At the r²SCAN+rVV10 level, the band of the Si-O stretch of OH bonded to Si (mixed with the Si-O stretch of O bonded to Hf and Si; one mode per cell) at the reacting site before the step O-H* + (O)2HfCl2* → (O)3HfCl* + HCl (earlier: HfCl4 binds at O-H and loses Cl as HCl, then the grafted group loses Cl as HCl to another O-H) on amorphous SiO2 with 4.1 OH per nm² (1.5 nm² cell) (remark: such values missed their lab check in r2SCAN+rVV10; one small patch, and a learned potential made the glass) shows a wave number (harmonic) of 1004 cm-1 and a harmonic frequency of the deuterated isotopologue (D replacing H) of 985 cm-1.
At the DFT (r2SCAN) level, the Lu–Li complex (Lu_Hf–Li_i) in baddeleyite-type HfO2 (most stable geometry for each charge state) (remark: not checked against measurements) shows a relaxation volume in charge state 0 of 7.2 Å3, a formation energy sensitivity to equibiaxial tensile strain in the (001) plane for the defect with charge 0, ∂E_form/∂ε of -131 meV/% and a dE_f/dε (uniaxial stress ∥ [100], tensile ε > 0, q = 0) of -66 meV/%.